Crystal  Case  Functional  Remark  Ru-O distance in the transition state (breaking bond) [Å]  Net Bader charge on the adsorbate in the transition state [e]  Zero-point correction to the forward barrier [eV]
decomposition of surface-bound RuO4 to surface-bound RuO3 and O on Ru(0001) already carrying 9.8 O adatoms per nm²  1.02 nm² surface supercell  rev-vdW-DF2  the saddle has no imaginary mode on a rigid slab; the layer rearranges into a higher form than its reference, and a lower one may exist  2.20  -1.39  -0.02